Calculated properties

| Compound | Space group | System | Functional | Seebeck coefficient at 900 K and a carrier concentration of 1e+18 cm⁻³ [uV/K] | Seebeck coefficient at 900 K and a carrier concentration of 1e+19 cm⁻³ [uV/K] | Seebeck coefficient at 900 K and a carrier concentration of 1e+20 cm⁻³ [uV/K] | Seebeck coefficient at 900 K and a carrier concentration of 1e+21 cm⁻³ [uV/K] |
|---|---|---|---|---|---|---|---|
| Ba1 Bi6 O20 P4 | #2 | holes | r²SCAN + spin-orbit coupling | 814 | 616 | 418 | 221 |